Compound, Space group, System, Functional, Result
Tl2RuCl2Br4, "C2/m, #12", "(110)-oriented surface, 11.3 Å slab", HISS, calculated electronic band gap 1.98 eV
Ag5Pb2O6, "P-31m, #162", "As atom occupying a Pb lattice site, dopant: As, 16.7%", r²SCAN, unit cell dimension a 5.897 Å; lattice parameter c 6.431 Å; average distance from the dopant site to its 6 nearest neighbors 1.884 Å; relative change in volume per atom -2.592 %
LaPdSn2, "Cmcm, #63", "(100)-oriented surface, 9.0 Å slab", r²SCAN, density of states N(E) averaged over approximately E_F ± 0.2 eV 0.490 states/eV per atom
ordered Ba0.5Sr0.5CdSbBr, "P2/m, #10", -, PET-MAD-S 1.6 (machine-learned potential), G_Hill 13.27 GPa; Young's modulus (Voigt–Reuss–Hill average) 33.65 GPa; maximum zone-centre vibrational frequency of the computational cell 149.9 cm⁻¹; Poisson's ratio (Hill) 0.268; aggregate compressional wave velocity V_P 2.833 km s⁻¹; transverse elastic wave velocity in the polycrystal 1.594 km s⁻¹
bismuth orthosilicate (Bi4Si3O12), "I-43d, #220", "Au atom occupying a Bi lattice site, 1 out of 8", HSE06, average distance from the dopant site to its 3 nearest neighbors 1.988 Å; relative change in volume per atom -1.772 %
ordered Ga0.25Al0.75As0.625Sb0.375, "Cm, #8", "neutral missing Sb atom (site 1 of 3), supercell of 48 atoms", r²SCAN, maximum local spin moment 0.055 Bohr magnetons
TaIrZn2, I-4m2, "(100) surface, 8.3 Å film", GGA-PBEsol, work function Φ 4.74 eV
Eu2RuH6, "Fm-3m, #225", "(110)-oriented surface, 7.8 Å slab", r²SCAN, net magnetization 1.56 μB per atom